First-principles data

r2SCAN meta-GGA gives an O atom (bonded to 2 In and 2 Ga; 3.66 Å from the defect) at interstitial H (charge +1; as a hydroxyl; nearest metals In at 2.6 Å, In at 2.6 Å, Zn at 2.8 Å, Ga at 3.0 Å and Ga at 3.0 Å) in underdense amorphous InGaZnO4 of density 5.53 g/cm³ (remark: such values missed their lab check; a learned potential made the glass) a ¹⁷O quadrupolar coupling constant C_Q of 1.55 MHz and an asymmetry parameter of the nuclear quadrupole interaction of 0.39.